With DFT (PBEsol), we obtain for the lithium yttrium arsenide Li3YAs2 [P-3m1, No. 164] (using the Li3AcAs2 cell parameters) (remark: doubtful) a mean electron effective mass of 0.35 electron masses.

Calculations on CsIBr6 [C2/m, No. 12] with WC (remark: doubtful) yield a mean electron effective mass of 0.24 electron masses.